[r2SCAN+rVV10] orthorhombic thallium calcium bromide [Pnma, No. 62]: calculated Eg = 4.33 eV